Calculated properties

We ran DFT-PBEsol on AlB2-type yttrium diboride and found that its ρλ product along [001] is 14.18 10⁻¹⁶ Ω m².